[GGA-PBEsol] (2×1) Si(001) with H termination everywhere else, band of the antisymmetric Si-H stretch of SiH3 bonded to Si (2 modes per cell) at the reacting site after the step Si2H6(g) → Si2H5* + H* (at the two atoms of one dimer (bare Si and bare Ge)), 2.4 nm² cell (remark: not checked against measurements; the product may have lower forms; rough, from few k-points): IR intensity per cell summed over both in-plane directions = 140 km/mol
[r2SCAN+rVV10] α-cristobalite SiO2(101) with 4.9 single silanols per nm², band of the bend of OH bonded to Hf and Si (the lower in wavenumber of 2 such; one mode per cell) at the reacting site before the step Hf-O-H* + SiCl4 → Hf-O-SiCl3* + HCl (earlier: HfCl4 binds at O-H and loses Cl as HCl, then H2O replaces the grafted group's Cl with OH, releasing HCl (three times)), 1.6 nm² cell (remark: not checked against measurements; less sure, as it couples to atoms that were held): IR intensity per cell from the dynamic dipole normal to the surface = 16 km/mol
[rev-vdW-DF2] β-Si3N4(0001) with 6.0 NH2/nm² and 6.0 NH/nm², band of the antisymmetric N-H stretch of hydrogen-bonded NH2 bonded to two Si (one mode per cell) at the reacting site after the step N-MoCl4* + NH3 → N-MoCl3(NH2)* + HCl (earlier: MoCl5 binds at N-H and loses Cl as HCl; one surface proton had also moved), 1.5 nm² cell (remark: not checked against measurements; the product may have lower forms): IR intensity per cell from the dynamic dipole normal to the surface = 2.9 km/mol